Calculations on Cu2MgSe4Si (I-42m, #121) with a learned potential, on slabs that it relaxed and DFT didn't yield a weighted surface energy ⟨γ⟩ from the Wulff construction (slabs optimised with an ML potential, not with DFT) of 0.57 J/m^2, a Wulff area fraction of the main facet family from slabs relaxed with a machine-learning potential but not with DFT of 39 %, a flatness of the Wulff polyhedron based on surface slabs relaxed only with a machine-learned force field of 1.49, an elongation of the Wulff construction from slabs optimized with a machine learning interatomic potential but not with DFT of 1 and an equilibrium morphology sphericity (slabs optimised by ML potential, not by DFT) of 0.92. With a learned potential, on slabs that it relaxed and DFT didn't, we obtain for lead sulphide (C2/m, #12) a weighted surface energy ⟨γ⟩ from the Wulff construction (slabs optimised with an ML potential, not with DFT) of 0.21 J/m^2, a Wulff area fraction of the main facet family from slabs relaxed with a machine-learning potential but not with DFT of 44 %, a flatness of the Wulff polyhedron based on surface slabs relaxed only with a machine-learned force field of 2.27, an elongation of the Wulff construction from slabs optimized with a machine learning interatomic potential but not with DFT of 1.16 and an equilibrium morphology sphericity (slabs optimised by ML potential, not by DFT) of 0.77.